Computed values

Mg on Hf's site next to interstitial Li in monoclinic HfO2 (P21/c) (charge 0, spin 1/2, about C1 symmetry, nucleus: O with 1 Li at 2.18 Å, 2 Hf at 2.18 to 2.25 Å and 1 Mg at 2.26 Å, with the most spin) was studied in r2SCAN on HSE06 geometries (remark: this charge is never the stable one; in a test radical the isotropic part was over 25% off the all-electron value), where its Fermi contact hyperfine coupling a$_{iso}$ of ¹⁷O equals -83.4 MHz and its electron–nuclear dipolar coupling constant T for ¹⁷O (A∥ = A$_{iso}$ + 2T) equals -107 MHz.